Computed values

PBEsol predicts that a vacant Si site on the Si-terminated (001) facet of WSi₂ in the C11b structure (most stable termination, unreconstructed) (remark: the same calculation in r2SCAN missed its lab check on pure metals' adatoms; this ideal face wouldn't be stable in equilibrium; may not be converged with the cell's size) has an activation energy Q for diffusion, formation plus migration, at exact stoichiometry and 300 °C of 1.20 eV.
r2SCAN predicts that a missing Mo atom in MoSi₂ (I4/mmm) (remark: this method missed its lab check on diffusion in compounds; a lower path may exist; uses lower magnetic states in which it wasn't relaxed; may not be converged with the cell's size) has a Q⊥c (formation plus migration), stoichiometric crystal at 300 °C of 8.25 eV and a c-axis diffusion activation energy Q, E_f + E_m, stoichiometric composition at 300 °C of 9.94 eV.